When a defect pair of a N substitutional on O and an Al substitutional on Zr in m-zirconia (charge +3, spin 1/2, on the O site with 3 Zr at a mean 2.09 Å, about C1 symmetry, nucleus: O with 1 Al at 1.84 Å and 3 Zr at 2.21 to 2.28 Å, 2.63 Å from the atom with the most spin) is calculated with HSE06 (remark: the sign means little, as η is near 1), the ¹⁷O NQCC is 1.07 MHz and the asymmetry of the EFG tensor is 0.91.

We ran HSE06 on a defect pair of an O-site vacancy and a Cu substitutional on Zn in ZnO (zinc oxide) (charge 0, spin 1/2, about Cs symmetry, nucleus: O with 4 Zn at 1.97 to 2.01 Å, 3.12 Å from the atom with the most spin) (remark: this charge is never the stable one; the sign means little, as η is near 1) and found that its ¹⁷O NQCC is -0.81 MHz and its asymmetry of the EFG tensor is 0.90.